Simulation summary

[CCSD(T)-corrected RPA+rSE//r2SCAN+rVV10] NH3 adsorbed on Si(100)-(2×1), with one OH and one H on each dimer, and every OH on the same side of the row, coverage 0.85 per nm², intact (remark: not checked against measurements): ΔE_ads (negative means binding) = -0.65 eV
[PBE0-D3(BJ)] gas-phase reaction Zr(NHtBu)(NMe2)3 → Zr(NMe2)3 + NHtBu: length of the Zr-N bond to the dissociating ligand before dissociation = 2.055 Å, summed Wiberg-Mayer bond order to the departing ligand = 0.99, relaxed force constant of the cleaved bond, before cleavage = 269 N/m, sum of Bader atomic charges over the leaving ligand in the reactant = -0.60 e, vertical bond dissociation energy, electronic energy only = 421 kJ mol⁻¹
[rev-vdW-DF2 with spin-orbit coupling] MoS2 (6 layers, stacked AbA BcB CaC AbA BcB CaC), stacking sequence read from the bottom up, capital letters denote anions (remark: not checked against measurements): avg. ESP at layer 2 atoms minus avg. ESP at layer 1 atoms (bottom-up numbering) = -53.0 mV, avg. ESP at layer 3 atoms minus avg. ESP at layer 2 atoms (bottom-up numbering) = -63.1 mV, avg. ESP at layer 4 atoms minus avg. ESP at layer 3 atoms (bottom-up numbering) = -63.3 mV, avg. ESP at layer 5 atoms minus avg. ESP at layer 4 atoms (bottom-up numbering) = -63.4 mV, avg. ESP at layer 6 atoms minus avg. ESP at layer 5 atoms (bottom-up numbering) = -71.5 mV
[CCSD(T)//ωB97X-D3(BJ)] the gas-phase dissociative electron attachment e⁻ + HfMeCl3 → HfMeCl2 + Cl⁻ (remark: not checked against measurements): thermochemical threshold Eth(0 K) = 1.88 eV
[r2SCAN] Co substituting for Ir at the Σ3 (112)[1-10] symmetric tilt grain boundary in IrAl with the CsCl structure, Ir substitutional site, 1.4 Å off the boundary plane, 1 solute/0.88 nm² (remark: not checked against measurements): energy of the segregated solute minus that of the solute on a substitutional site in bulk IrAl = -0.06 eV
[PBEsol on HSE06 geometries] wurtzite ZnO (#186), Ru(Zn) center, charge +1, spin 5/2, about C3v symmetry, nucleus: O with 3 Zn at 2.02 Å and 1 Ru at 2.05 Å, 2.05 Å from the atom with the most spin, mean of 4 alike: ¹⁷O Fermi contact term = -13.7 MHz, A_dip(¹⁷O) (A∥ = A_iso + 2A_dip) = -1.72 MHz, CQ(¹⁷O) = -0.11 MHz, Voronoi spin population of the atom = 0.297 electrons
[r2SCAN] W2C (#162), Al(i) diffusion: Bader charge on Al at the saddle point = 1.95 e, Al magnetic moment at the saddle point = 0.0 μB, relaxation volume at the saddle point = 14.7 Å3, shortest Al-C interatomic distance at the saddle point = 2.09 Å, shortest Al-W interatomic distance at the saddle point = 2.36 Å
[ωB97M-V//ωB97X-D3(BJ)] gas-phase dissociation HfCpCl⁺ → HfCl + Cp⁺ (remark: not checked against measurements): dissociation energy at 0 K = 6.38 eV
[r2SCAN+rVV10] HBr adsorbed at the bare (110) facet of NiAl, molecular adsorption, coverage 1.08 nm⁻² (remark: this method missed its lab check; at best metastable, as a reacted form is lower in r2SCAN+rVV10): ΔE_ads (negative means binding) = -0.29 eV
[RPBE//rev-vdW-DF2] elementary step CH3C(O)CHC(O)O* + * → CH3C(O)CHCO* + O* on Cu(111) (remark: not checked against measurements): reaction energy at infinite separation of the adsorbed species = 0.78 eV
[ωB97M-V/C-PCM//B3LYP-D4 with no outer waters and a literature proton hydration energy] aqueous half-reaction [CeF2(H2O)6]²⁺ + e⁻ ⇌ [CeF2(H2O)6]⁺ (remark: the same calculation in ωB97M-V/SMD missed its lab check): standard potential E° vs. SHE = 1.98 V
[r2SCAN] Al (#225): unit-cell parameter a = 3.988 Å; vs lab value: a = 4.049 Å (298 K)
[r2SCAN+rVV10] a free-standing (010) film of 6 cation layers cut from polar orthorhombic (Pca21) ZrO2, polar axis c, with 2 HCl taken up on each face per 27 Å² cell (remark: not checked against measurements): out-of-plane distance between metal-ion layers 1 and 2, numbered from each free surface and averaged over the two = 2.312 Å, out-of-plane distance between metal-ion layers 2 and 3, numbered from each free surface and averaged over the two = 2.706 Å, out-of-plane distance between metal-ion layers 3 and 4, numbered from each free surface and averaged over the two = 2.347 Å
[rev-vdW-DF2] MoOCl4* → MoCl4* + O* on Mo(321) precovered with 10.8 H/nm², supercell area of 1.11 nm² (remark: this method missed its lab check on clean surfaces' barriers; it may split as it lands; the barrier may be too high, as the path starts above the reactants' lowest state; the layer rearranges into a higher form than its reference, and a lower one may exist; further bonds break past the saddle): transition-state energy relative to the adsorbed reactant = 0.36 eV
[DD-r2SCAN] wurtzite GaN, Au(i) center, total magnetization (μB): 0 for q = +1, 1 for q = 0, metastable minimum for q = +1: (+/0) thermodynamic transition level above the valence band edge = 3.14 eV, (+/0) thermodynamic transition level below the conduction band edge = 0.55 eV
[rev-vdW-DF2] elementary step CCO* + * → C2* + O* on Ru(10-15): transition-state C–O bond length for the bond being broken = 1.93 Å, modulus of the imaginary harmonic frequency of the transition structure on a rigid slab = 469 cm-1, total net Bader charge of the adsorbed species in the TS geometry = -1.34 e, zero-point energy contribution to the forward activation barrier = -0.05 eV
[HSE06 (partly with r2SCAN force constants) + T-matrix and Boltzmann transport] MgO (Fm-3m), Sn on Mg's site, charge +2, no free-carrier scattering, 1e20 defects/cm³ (remark: the same calculation in r2SCAN missed its lab check on dopants that give free carriers; the defect's scattering is probably a little low): κph at room temperature for a 20 nm phonon-boundary scattering length = 16.0 W/m-K, κph at room temperature for a 100 nm phonon-boundary scattering length = 23.9 W/m-K, κph at room temperature for a 1000 nm phonon-boundary scattering length = 31.3 W/m-K
[HSE06 on r2SCAN geometries] amorphous In-Zn mixed oxide with a molar In-to-Zn ratio of 1:5, O atom (bonded to 1 In and 3 Zn at 1.93 to 2.26 Å), pristine, quenched model 1 (remark: such values missed their lab check; a learned potential made the glass; the sign means little, as η is near 1): C_Q(¹⁷O) = -0.82 MHz
[DD-RSH-CAM] rhombohedral YOF, Si(F) center (remark: an unsure finite-size correction; the host's gap may be too wide): (5+/3+) thermodynamic transition level above the valence band edge = 4.88 eV, (5+/3+) thermodynamic transition level below the conduction band edge = 3.64 eV
[HSE06 on r2SCAN geometries] amorphous Ga-Zn oxide (Ga:Zn = 2:1), Ga atom (bonded to 4 O; 3.63 Å from the defect) at an O vacancy holding one H (charge -1; as H on metal; the missing O was bonded to 2 Ga and 1 Zn; nearest metals Ga at 1.4 Å, Zn at 1.5 Å, Ga at 2.1 Å, Zn at 3.1 Å and Ga at 3.3 Å) (remark: such values missed their lab check; a learned potential made the glass; metals trap two of the electrons, and in HSE06 such forms are almost never as stable as charge +1; the sign means little, as η is near 1): ⁷¹Ga quadrupole coupling C_Q (eQV_zz/h) = 19.4 MHz
[PBE0-D3(BJ)/SMD//B3LYP-D4 with no outer waters] aqueous conversion of [Ce(OH)3(H2O)4]⁺ (pentagonal bipyramidal, singlet) to [CeO(OH)(H2O)4]⁺ (octahedral, singlet), water in the balanced reaction taken as liquid (remark: not checked against measurements): standard free energy change ΔG° at 25 °C = -5.8 kJ mol⁻¹
[optB88-vdW//rev-vdW-DF2] CH2CHC(O)CHCC adsorbed on Rh(211) (remark: the same calculation in rev-vdW-DF2 missed its lab check): formation energy E_f with respect to gaseous CH4, H2O and H2 = 5.95 eV
[DD-PBE0 on HSE06 geometries] β-Si3N4, Fe(i) center, charge +1, spin 3/2, about S6 symmetry, nucleus: Si with 4 N at 1.72 to 1.75 Å, 2.8 Å from the atom with the most spin, mean of 6 alike (remark: the isotropic part lacks core polarization): A_iso(²⁹Si) = -0.17 MHz, A_dip(²⁹Si) (A∥ = A_iso + 2A_dip) = -0.56 MHz
[HSE06-D3//r2SCAN+rVV10] acetylacetone (enol) adsorbed on Ge(100)-(2×1), with one H on each dimer atom, coverage 0.78 per nm², intact (remark: not checked against measurements): ΔE_ads (negative means binding) = -0.51 eV